Compound  Symmetry  System  Functional  CBM depth below vacuum [eV]  experiment
cinnabar-type mercury telluride(10-10)  -  17.8 Å slab  DFT-PBE  4.20  HgTe (F-43m): electron affinity 5.5 eV
low quartz (silica)  -  (0001) facet, 9.1 Å slab  DFT-r2SCAN  4.39  SiO2 (amorphous): electron affinity 0.9 eV (300 K, approximate)
Bi2Sb2S3Te3  Cm, monoclinic  2D sheet, 2 layers thick  DFT (LDA)  5.07  -
β-lithium gallate(010)  -  9.6 Å slab  HSE06@PBE  3.25  -
wurtzite cadmium telluride(10-10)  P6_3mc, hexagonal  4.0 Å slab  DFT-PBE  3.68  CdTe (zinc blende, F-43m): electron affinity 4.3 eV
wurtzite MgSe  P63mc  (11-20) surface, 4.2 Å film  PBEsol+D3  3.27  -
Ga3Al2PAs4(11-20)  R3m, rhombohedral  8.1 Å slab  DFT-PBE  4.05  -
InGaAlP3(110)  C222_1, orthorhombic  15.9 Å slab  DFT-r2SCAN  4.29  -